- La2Rh2In3 in C2/m, monoclinic: DFT (r2SCAN) shortest interatomic distance d_min 2.784 angstrom
- CsLiPbSe2 in C2/m, monoclinic: hybrid DFT (HSE06) shortest interatomic distance d_min 2.594 angstrom
- BaPtAuBiSb in P21/m, monoclinic: DFT (r2SCAN) shortest interatomic distance d_min 2.697 angstrom
- Bi2O2Se in C2/c, monoclinic: hybrid DFT (HSE06) shortest interatomic distance d_min 2.152 angstrom
- Mg2Au9 in C2/m, monoclinic: DFT (r2SCAN) shortest interatomic distance d_min 2.858 angstrom
- In4Sn5 in C2/m: DFT (r2SCAN) shortest interatomic distance d_min 3.173 angstrom
- Ti8C2N in C2/m, monoclinic: DFT (r2SCAN) shortest interatomic distance d_min 2.037 angstrom
- La5Ag4 in C2/m, monoclinic: DFT (r2SCAN) shortest interatomic distance d_min 2.913 angstrom